DFT results

[MACE-MPA-0+D3(BJ) (machine-learned potential)] ordered Ga0.5Al0.5BAs2 (Amm2): Debye temperature from elastic wave velocities = 351.8 K
[HSE06] AlGa4PN3Sb (Cm): theoretical VBM–CBM gap = 0.00 eV
[PET-MAD-S 1.6 (machine-learned potential)] PdTa4 (I4/mmm): G_Hill = 50.29 GPa, modulus of elasticity (Hill average) = 137.5 GPa, elastic tensor component C11 = 209.4 GPa, elastic tensor component C12 = 180.3 GPa, elastic tensor component C13 = 132.9 GPa, elastic tensor component C33 = 240.8 GPa
[PBEsol] In6Ir (P4/mmm), biaxial ε_∥ = -3%, (110) plane: density of states within about 0.2 eV of the Fermi energy = 0.434 states/eV per atom, avg. in-plane stress (+ = tension) = -2.240 GPa